Compound, Symmetry, Case, Theory, Remark, Ionization potential (IP) [eV]
RbLiO, Pnma, "(100) surface, 9.7 Å film", WC, -, 2.1
manganese gallate(010) surface, C2/m, 7.5 Å slab, HSE06 hybrid DFT, not the ground state, 5.7
CdNaAs(001) surface, Pnma, 8.0 Å slab, r2SCAN+rVV10, -, 3.3
CuGdO₂, -, "(11-20) film, ~7 Å thick, indexed on the ordered crystal's axes, outermost Gd replaced by Ga", HSE06 hybrid DFT, -, 6.1
ScLuS₂Br₂, -, sheet, BEEF-vdW, doubtful, 7.1
Ba2NbN3, C2/c, "(001) surface, 6.6 Å film", r2SCAN meta-GGA, -, 3.5
CrI3, R-3, "sheet, 1 layer", rVV10, -, 5.9
Bi₂Zn₂Ca(101̄1) surface, P3̄m1, 10.4 Å slab, HSE06 hybrid DFT, -, 4.1
AgCs₂Cl₇(010) surface, I4/mmm, 7.6 Å slab, PBEsol+D3(BJ), -, 6.7
AgSbS(100) surface, Pnma, 18.5 Å slab, r2SCAN+D3(BJ)-ATM, -, 4.8
Cu₂SrSiS₄(100) surface, I4̄2m, 12.3 Å slab, SG4, -, 4.7
AmRbO₂F₂(112̄0) surface, R3̄m, 8.5 Å slab, HSE12s, -, 6.4
calcium zirconate, -, "(010) film, ~10 Å thick, indexed on the ordered crystal's axes, outermost Ca replaced by Sr", DFT-LDA, -, 2.9
RbIn4I5, -, "(100) film, about 11 Å thick ({310} on the underlying cubic axes), with Tl for the outermost In", mTASK, "doubtful: the run may have ended in a false, metastable or unconverged electronic or spin state", 4.4
Ni₃Ca₂O₈(110) surface, C2/m, 15.0 Å slab, HSE06 hybrid DFT, -, 6.4
Si₇C(100) surface, I4̄2m, 5.2 Å slab, DFT-LDA, -, 4.5
Ga₂STe₂(100) surface, Imm2, 10.3 Å slab, HSEsol+SOC, -, 5.9
MnMg₂Cl₆, -, "neutral Mg on the Cl site (next to 2 Mg and 1 Mn) in a sheet, 27-atom host supercell", r2SCAN meta-GGA, doubtful, 4.3
Tl₂NaKO₂(010) surface, Cm, 7.1 Å slab, WC, -, 3.6
GaCd₂AgO₄(100) surface, I4̄2m, 12.8 Å slab, r2SCAN meta-GGA, -, 6.8
PdRb₂O₂(010) surface, Cmc2₁, 16.8 Å slab, HSE06 hybrid DFT, -, 2.4
PtSn₄S₃Se₇, Cm, "sheet, 2 ML", r2SCAN+rVV10, doubtful, 6.3
Tl₂PdF₆(110) surface, Fm3̄m, 12.1 Å slab, HSE06 hybrid DFT, -, 8.5
AsSe₂, C2/m, "sheet, 1-layer slab", HSE12s, -, 5.4